First-principles data

Formula  Case  Theory  Remark  Infrared intensity (per cell, field normal to the surface) [km/mol]
hydroxylated (101) face of α-cristobalite SiO<sub>2</sub> with 4.9 OH nm⁻² present as single silanols  band of the skeletal bend at CH bonded to two C and Ru (mixed with the bend of CH bonded to two C and Ru; skeletal bend at Ru bonded to five C and two O; the higher in wavenumber of 2 such; one mode per cell) at the reacting site before the step O-Ru(C5H5)* + H2O + H2O → O-Ru(OH)* + CpH + H2O (earlier: RuCp2 binds at O-H and loses Cp as CpH), in-plane cell area of 1.6 nm²  r2SCAN+rVV10  not checked against measurements  1.9